PbCd2SeTe2 [P3m1], at 1 GPa
functional: PBEsol
harmonic mean of the directional hole effective masses: 0.301 m_e

C$_5$FeSe$_5$ [C2/c, monoclinic]
functional: r²SCAN+rVV10
harmonic mean of the directional hole effective masses: 1.168 m_e

C$_2$H$_6$Hg [P2$_1$/c, monoclinic]
functional: rVV10
remark: doubtful
harmonic mean of the directional hole effective masses: 2.507 m_e

FrAgSnCl$_2$F$_4$ [C2, monoclinic], (001) in-plane biaxial strain of +1.6%, no out-of-plane cell relaxation
functional: r2SCAN
remark: doubtful
harmonic mean of the directional hole effective masses: 6.627 m_e

lutetium sesquisulfide (Lu$_2$S$_3$) [Pnma, orthorhombic], +2% strain applied along the [001] axis
functional: PBEsol
harmonic mean of the directional hole effective masses: 0.510 m_e
energy difference ΔE with respect to the unstrained lattice: 1.854 meV per atom
uniaxial tensile stress (negative in compression): 1.623 GPa

C$_4$Br$_2$F$_6$Te [C2/c, monoclinic], 3 GPa
functional: r²SCAN+D3(BJ)
harmonic mean of the directional hole effective masses: 1.637 m_e

RbK2Cu3Bi2 [R-3m]
functional: r2SCAN
harmonic mean of the directional hole effective masses: 0.568 m_e
G$_H$: 10.82 GPa
isotropic Young's modulus in the Voigt–Reuss–Hill (VRH) scheme: 27.53 GPa
elastic stiffness coefficient c$_{11}$: 33.33 GPa
elastic stiffness coefficient c$_{12}$: 12.95 GPa

SbSe$_2$ [C2/m, monoclinic], (001) in-plane biaxial strain of +2%, no out-of-plane cell relaxation
functional: LDA
harmonic mean of the directional hole effective masses: 0.213 m_e

ordered Ga$_{0.375}$Al$_{0.625}$P$_{0.125}$As$_{0.875}$ [Pm, monoclinic], +0.8% strain applied along the [001] axis
functional: r2SCAN
harmonic mean of the directional hole effective masses: 0.230 m_e
energy difference ΔE with respect to the unstrained lattice: 0.600 meV per atom
uniaxial tensile stress (negative in compression): 1.111 GPa

ScGa3Al3N7 [Cm], -3% uniaxial strain along [010]
functional: PBEsol
harmonic mean of the directional hole effective masses: 0.953 m_e
energy difference ΔE with respect to the unstrained lattice: 9.268 meV per atom
uniaxial tensile stress (negative in compression): -8.756 GPa

CdLa2MnO6 [R3], R3 order with 57% unlike pairs
functional: r²SCAN+rVV10
remark: doubtful
harmonic mean of the directional hole effective masses: 3.174 m_e

CaInAlSe4 [I-4], -1% biaxial strain in the (100) plane
functional: r2SCAN
harmonic mean of the directional hole effective masses: 1.176 m_e
energy difference ΔE with respect to the unstrained lattice: 0.822 meV per atom
average of the two in-plane principal stresses (tension taken as positive): -0.417 GPa

tristrontium aluminate (Sr$_3$Al$_2$O$_6$) [I4/mmm, tetragonal], (100) biaxial strain, ε = +2.4%
functional: LDA
harmonic mean of the directional hole effective masses: 1.076 m_e

digallium trisulfide (Ga$_2$S$_3$) [I4$_1$md, tetragonal], +2% strain along the [001] axis, no transverse cell relaxation
functional: r2SCAN
harmonic mean of the directional hole effective masses: 0.690 m_e
energy difference ΔE with respect to the unstrained lattice: 1.457 meV per atom
uniaxial tensile stress (negative in compression): 1.129 GPa

C20H8N2S4 [P21], at 4.5 GPa
functional: rev-vdW-DF2
harmonic mean of the directional hole effective masses: 1.354 m_e

CsTlLi$_2$Br$_4$ [I-42m, tetragonal]
functional: r2SCAN
harmonic mean of the directional hole effective masses: 1.587 m_e

α-lithium iodate, +2% strain along the [0001] axis, no transverse cell relaxation
functional: r2SCAN
harmonic mean of the directional hole effective masses: 8.378 m_e

Na$_3$ReO$_4$ [Imm2, orthorhombic]
functional: PBEsol
remark: doubtful
harmonic mean of the directional hole effective masses: 1.697 m_e

silicon(IV) chloride (SiCl$_4$) [I-43m, cubic], 1 GPa
functional: LDA
harmonic mean of the directional hole effective masses: 1.409 m_e

NaBe4As3 [R-3m]
functional: SCAN+rVV10
harmonic mean of the directional hole effective masses: 0.328 m_e

RaCaScSbO$_6$ [F-43m, cubic]
functional: MVS
remark: doubtful
harmonic mean of the directional hole effective masses: 1.259 m_e

C$_6$Al$_2$Cl$_{10}$N$_2$S$_4$ [P-1, triclinic], 4.5 GPa
functional: r²SCAN+rVV10
remark: doubtful: the cell isn't fully relaxed
harmonic mean of the directional hole effective masses: 4.213 m_e

WMo3Se8 [P-6m2], -3% biaxial strain in the (0001) plane
functional: LDA
harmonic mean of the directional hole effective masses: 0.649 m_e

Pd$_2$TeSeO$_6$ [Cm, monoclinic], +1% strain applied along the [010] axis
functional: mBEEF
harmonic mean of the directional hole effective masses: 2.393 m_e